DFT results

[DFT-HSE06] an O vacancy in amorphous In-Ga-Zn oxide (In:Ga:Zn = 2:1:1), 171-atom sample no. 1, Fermi level at the conduction band minimum, against ½O2 (remark: a learned potential made the glass; not checked against measurements): formation energy at the most stable site in charge state 0 = 2.45 eV
[harmonic transition-state theory on rev-vdW-DF2] Si₃H₈* + F* -> SiH₃SiH₂SiH₂* + HF* step on the Ru/Si-terminated CsCl-type RuSi(110) slab (remark: this method missed its lab check on barriers; an adsorbate has partly split; a lower minimum lies just before the saddle): lg(k_f/s⁻¹) at 200 °C, site-normalised, unit coverages = -0.8, lg(k_f/s⁻¹) at 300 °C, site-normalised, unit coverages = 1.6, lg(k_f/s⁻¹) at 400 °C, site-normalised, unit coverages = 3.3